According to HISS, a (010)-oriented surface of AgTeSe₄ (P2/c) (7.9 Å thick layer) has a calculated band gap of 0.00 eV.
At the r2SCAN level, neutral antisite Ca on the Mg sublattice in Al₂Zn₂MgCa (P3̄m1) (supercell size: 36 atoms) shows a density of states within about 0.4 eV of the Fermi level of 0.355 states/eV per atom.
At the r²SCAN+rVV10 level, Hf₃Te₂ (I4/mmm) shows a density of states within about 0.4 eV of the Fermi level of 0.478 states/eV per atom.
According to HISS, InSc₄S₂ (Cmcm) has a density of states within about 0.4 eV of the Fermi level of 0.458 states/eV per atom.
According to optPBE-vdW, the neutral O interstitial in SnGe₁₁ (Pm) (supercell size: 24 atoms) has a density of states within about 0.4 eV of the Fermi level of 0.058 states/eV per atom.
According to PBEsol, a Ca-on-Sn substitution in Sr2PbO4-type SnCd₂O₄ (substitution level 1/4) has a substitution energy of 1.56 eV.
According to HSE06, AlGa₆PAs₆ (R3m) has a calculated widest gap near the Fermi level of 1.618 eV and a calculated gap between filled and empty levels of 1.618 eV.
According to SCAN0, Zn₃MgS₂Te₂ (Pm) has a calculated widest gap near the Fermi level of 2.495 eV and a calculated gap between filled and empty levels of 2.495 eV.
According to r2SCAN, the (110) surface of Ta2MnRu (P4/mmm) (4.3 Å film) (remark: doubtful: it includes the strain energy of another functional's geometry) has a surface energy of 2.58 J/m².
At the r2SCAN level, a neutral O monovacancy (6-fold site) in Sn₂Ni₂BaO₇ (I4/mmm) (relative to the pure elements, supercell of 24 atoms) (remark: not the ground state; doubtful: it includes the strain energy of another functional's geometry) shows a formation energy of 4.58 eV.
At the HSE06 level, a Sr-on-Rh substitution in Rh₃Ti (Pm3̄m) (substitution level 1/24) shows a substitution energy of 4.01 eV.
According to r2SCAN, the (101) surface of Nb2Si (I4/mcm) (9.8 Å film) has a density of states within about 0.2 eV of the Fermi level of 0.788 states/eV per atom.
According to Hartree-Fock, Ga₅InP₅As (Cm) has a calculated widest gap near the Fermi level of 6.431 eV and a calculated gap between filled and empty levels of 6.431 eV.
According to r²SCAN+D3(BJ), SiSe (Cmc2₁) has a lattice constant a of 3.503 Å, a lattice constant b of 14.03 Å, a lattice constant c of 3.962 Å, a density of 3.652 g/cm³, a mean distance to the nearest neighbour of 2.298 Å and a mean spacing of the layers of 7.015 Å.
At the r2SCAN level, Al₅Mn₂Sc (I4/mmm) shows a magnetic moment of 0.74 μB per atom.
According to BEEF-vdW, a (112̄0)-oriented surface of MoCrCN (P3m1) (5.6 Å thick layer) has a density of states within about 0.2 eV of the Fermi level of 0.835 states/eV per atom.
According to LDA, a (001)-oriented surface of MnTiSc₂Si₂ (P4̄m2) (14.1 Å thick layer) has a magnetic moment of 0.25 μB per atom.
According to r²SCAN+SOC, W₃Ta₂C₅ (P6̄m2) has a formation energy of -0.24 eV per atom.
At the LDA level, a Br-on-Se substitution (site 3 of 5) in Sn₄TiS₅Se₅ (P3m1) (substitution level 1/15) shows a calculated gap between filled and empty levels of 0.000 eV.
At the vdW-DF-cx level, NiRu₂Sc₃ (P4/mmm) (remark: doubtful) shows a density of states within about 0.2 eV of the Fermi level of 0.403 states/eV per atom.
At the SCAN+rVV10 level, GaNi₃ (Pm3̄m) shows a calculated band gap of 0.00 eV. As measured, it has a band gap of 0 eV (Cu3Au type, a metal, no gap).
According to MACE-MPA-0 (machine-learned potential), a neutral O self-interstitial in In₂Y₆O (Fm3̄m) (relative to the pure elements, supercell of 36 atoms) has a formation energy of -6.71 eV.
According to r²SCAN+rVV10+SOC, an In-on-Sn substitution in A15 SnMo₃ (Pm3̄n) (substitution level 1/8) has a density of states within about 0.4 eV of the Fermi level of 0.549 states/eV per atom.
According to r2SCAN, a (100)-oriented surface of PdMgSr (Pnma) (7.5 Å thick layer) has a density of states within about 0.2 eV of the Fermi level of 0.411 states/eV per atom.